Computed values

exit-channel complex of the gas-phase WOCl4 + CH3 → WOCl3 + CH3Cl abstraction, doublet / ωB97X-D3(BJ) / W-Cl distance (bond that the reaction breaks) 2.59 Å / W-Cl Mayer bond order (bond that the reaction breaks) 0.39 / C-Cl distance (bond that the reaction forms) 1.79 Å / C-Cl Mayer bond order (bond that the reaction forms) 0.91
transition state for the gas-phase abstraction reaction WOCl4 + CH3 → WOCl3 + CH3Cl, doublet path / ωB97X-D3(BJ) / W-Cl distance (breaking bond) 2.28 Å / W-Cl Mayer bond order (breaking bond) 1.07 / C-Cl distance (forming bond) 2.58 Å / C-Cl Mayer bond order (forming bond) 0.17
gaseous WCl2(OH)⁻, triplet, anion of: dichloro(hydroxo)tungsten / ωB97X-D3(BJ) (remark: a ground state's spin is unsure) / W-Cl distance (center to ligand) 2.315 Å / W-O distance 1.899 Å / Cl-W-Cl angle 131 degrees / Cl-W-O angle 115 degrees
the gas-phase abstraction WCl6 + SiCl3 → WCl5 + SiCl4 / ωB97X-D3(BJ) / W-Cl distance (reacting bond in the first reactant) 2.27 Å / W-Cl Mayer bond order (reacting bond in the first reactant) 1.17 / Hirshfeld charge on the W in the first reactant 0.57 e
silylation channel of the gas-phase WOCl4 + SiH2Cl2 reaction leading to WO(SiHCl2)Cl3 + HCl / ωB97X-D3(BJ) / W-Cl distance (reacting bond in the first reactant) 2.28 Å / W-Cl Mayer bond order (reacting bond in the first reactant) 1.10 / Hirshfeld charge on the W in the first reactant 0.69 e / H-Si distance (reacting bond in the second reactant) 1.47 Å / H-Si Mayer bond order (reacting bond in the second reactant) 0.94
gaseous WCl(OH)5 / PBE0-D3(BJ) / W-Cl distance (centre to ligand) 2.430 Å / shortest W-O distance (centre to ligand) 1.857 Å / longest W-O distance (centre to ligand) 1.928 Å / intrinsic atomic orbital charge on the central W 2.03 e / Bader charge on the central W 3.19 e
post-reaction complex of the ligand exchange WOCl4 + AlI3 → WOCl3I + AlClI2 in the gas phase, singlet / ωB97X-D3(BJ) / W-Cl distance (bond that the reaction breaks) 2.71 Å / W-Cl Mayer bond order (bond that the reaction breaks) 0.40 / Al-I distance (bond that the reaction breaks) 5.41 Å / Al-I Mayer bond order (bond that the reaction breaks) 0.00 / W-I distance (bond that the reaction forms) 2.57 Å / W-I Mayer bond order (bond that the reaction forms) 1.29
gaseous WCl2Br⁺, triplet, cation of: bromodichlorotungsten / ωB97X-D3(BJ) (remark: a ground state's spin is unsure) / W-Cl distance (center to ligand) 2.169 Å / W-Br distance 2.323 Å / Br-W-Cl angle 114 degrees / Cl-W-Cl angle 131 degrees
saddle point for the gas-phase WOCl4 + HCOOH → WO(HCOO)Cl3 + HCl protonolysis reaction, singlet path / ωB97X-D3(BJ) / W-Cl distance (breaking bond) 4.10 Å / W-Cl Mayer bond order (breaking bond) 0.06 / H-O distance (breaking bond) 1.98 Å / H-O Mayer bond order (breaking bond) 0.00 / W-O distance (forming bond) 1.98 Å / W-O Mayer bond order (forming bond) 0.92
reactant complex of the gas-phase ligand exchange WOCl4 + Al(N(CH3)2)3 → WO(N(CH3)2)Cl3 + Al(N(CH3)2)2Cl, singlet / ωB97X-D3(BJ) / W-Cl distance (bond that the reaction breaks) 2.28 Å / W-Cl Mayer bond order (bond that the reaction breaks) 1.19 / Al-N distance (bond that the reaction breaks) 1.95 Å / Al-N Mayer bond order (bond that the reaction breaks) 0.59 / W-N distance (bond that the reaction forms) 2.23 Å / W-N Mayer bond order (bond that the reaction forms) 0.63
homogeneous gas-phase protolytic reaction between WO2Cl2 and HCOOH producing WO2(HCOO)Cl and HCl / ωB97X-D3(BJ) / W-Cl distance (reacting bond in the first reactant) 2.25 Å / W-Cl Mayer bond order (reacting bond in the first reactant) 1.09 / Hirshfeld charge on the W in the first reactant 0.78 e / H-O distance (reacting bond in the second reactant) 0.97 Å / H-O Mayer bond order (reacting bond in the second reactant) 0.95
the gas-phase ligand exchange WOCl4 + AlH3 → WH(O)Cl3 + AlH2Cl / ωB97X-D3(BJ) / W-Cl distance (reacting bond in the first reactant) 2.28 Å / W-Cl Mayer bond order (reacting bond in the first reactant) 1.10 / Hirshfeld charge on the W in the first reactant 0.69 e / Al-H distance (reacting bond in the second reactant) 1.59 Å / Al-H Mayer bond order (reacting bond in the second reactant) 0.95 / Hirshfeld charge on the Al in the second reactant 0.49 e